Q: What does DFT (PBEsol) give for the strontium molybdenum tungsten oxide Sr2MoWO6 in P-1?
A: The heat of formation is -2.50 eV/atom.